DFT results

InP (F-43m, #216), ordered alloy with Cd substituting for 1 of 8 In atoms, neutral In7CdP8 supercell, space group F-43m by r2SCAN (remark: good to about 1 Å³) -> ΔV per Cd atom vs. the undoped host -1.4 Å3